Computed values

crystal; space group; case; method; result
La2Pt3Sn; P63/mmc; In substituting for Sn, 1 in 6; DFT-PBEsol; substitution energy 0.60 eV
Ag₃Au₁₂Cr; P4/mmm; Cd replacing Ag (Cd(Ag)) (site 2 of 2), substitution level 1/6; DFT-PBEsol; "density of states within about 0.4 eV of the Fermi level 0.359 states/eV per atom; spin polarisation near the Fermi level 9.31 %; net spin moment of the cell 8.402 μB; largest spin moment on one atom 3.697 μB"
Mg₆Si₂N; Fm-3m; -; hybrid DFT (HSE06); density of states within about 0.2 eV of the Fermi level 0.367 states/eV per atom
GaAl4P2Sb3; Cm; -; HSE03; calculated band gap 1.27 eV
KNaBi2Ti4O12; Amm2; Ge substituting for Bi (site 2 of 2), 1 in 4; DFT (LDA); "net spin moment of the cell 1 μB; largest spin moment on one atom 0.301 μB"
NiPt₃; Pmmm; -; DFT (r2SCAN); formation energy -0.05 eV/atom
Pt₂Si₃; P6₃/mmc; Cd replacing Pt (Cd(Pt)), substitution level 1/12; DFT (r2SCAN); "lattice constant a 3.944 Å; lattice constant c 12.08 Å; mean distance from the doped site to its 8 nearest neighbours 2.711 Å; change in volume per atom 2.330 %"
L12 TiPd3; Pm-3m; Si substituting for Pd, 1 in 24; N12; density of states within about 0.4 eV of the Fermi level 1.141 states/eV per atom
calcium metagermanate perovskite; Pnma; Zn replacing Ca (Zn(Ca)), 25% Zn doping; hybrid DFT (HSE06); "calculated widest gap near the Fermi level 3.883 eV; calculated gap between filled and empty levels 3.883 eV"
Ni₄Co₃V; I4/mmm; (1 0 0) surface, 3.4 Å slab; PBEsol+DMFT; "largest lasting moment of a d shell in the paramagnet 1.673 μB; largest instantaneous moment of a d shell 2.220 μB"
Zr3ZnIn2; P4/mmm; (110) surface, 4.4 Å film; DFT (LDA); work function 4.04 eV
La2PdGa10; -; (101) film, about 13 Å thick (on the ordered crystal's own axes), with Ge for the outermost Ga; hybrid DFT (HSE06); work function 4.13 eV